Computed values

r2SCAN predicts that cubic Co1 Ga1 Pt1 Zn1 (F-43m, #216) has a net spin moment of 0.00 μ_B/atom.
r2SCAN with spin–orbit coupling gives C2P4O4S4F4 (P2/c) a spin-orbit-induced spin splitting in the valence band of 0.00 meV, a valence-band spin-splitting coefficient α of 0.00 eV Å, a spin splitting Δ_CB of 0.00 meV and a conduction-band spin-splitting coefficient α of 0.00 eV Å.
r2SCAN predicts that Li8Zn2Ge3 (R-3c) has an incompressibility of 41 GPa.
r2SCAN+rVV10 predicts that orthorhombic Ca2 Sb2 Zn1 (Cmc2_1, #36) has an electron band mass of 0.30 m_e.
HSE06 predicts that monoclinic Cs1 O8 P2 W1 (C2/m, #12) has a calculated minimum direct band gap of 1.84 eV.
r2SCAN predicts that tetragonal Sc2 Sn1 Y1 (P4/mmm, #123) has an absolute local spin moment on Y including SOC of 0.43 μB, an absolute local spin moment on Sc including SOC of 0.71 μB and a total spin mag. moment incl. SO coupling of 2.61 μB per formula unit.
r2SCAN gives triclinic Ag2 Bi1 Cu1 F8 (P-1, #2) a stiffness matrix element C44 of 28.6 GPa, a stiffness matrix element C55 of 25.2 GPa, a stiffness matrix element C66 of 16.4 GPa, a stiffness matrix element C14 of 2.3 GPa, a stiffness matrix element C15 of -2.8 GPa and a stiffness matrix element C16 of -2.1 GPa.
r2SCAN predicts that tetragonal C1 Si2 W2 Y1 (P4/mmm, #123) has a perceptual lightness L* of 79, a redness (a*) of -4, a CIELAB b* of 6 and a C*_ab of 7.